First-principles data

| compound | symmetry | method | net magnetic moment [μB/atom] |
|---|---|---|---|
| C15 HfCo₂ | #227 | LDA | 0.00 |